r2SCAN ΔSCF on r2SCAN+rVV10 geometries gives a surface W atom (bonded to H and 10 W, and to C of the adsorbate; level with the adsorbate-free surface's top heavy atom) beside the adsorbed product of the step Cu(acac)2 → Cu(acac)* + acac* on bare W(110) surface (coverage 0.88 per nm²) (remark: its lab check passed, but had no case like this; the product may have lower forms) a W 4f7/2 core-level binding energy relative to E$_{F}$ (calibrated against one experimental peak) of 31.15 eV, a W 4f7/2 relative binding energy (substrate line set to zero) of -0.24 eV, an initial-state W 4f7/2 chemical shift referenced to the substrate signal of -0.13 eV and a final-state (screening) contribution to the W 4f7/2 binding energy shift from the substrate line of -0.11 eV.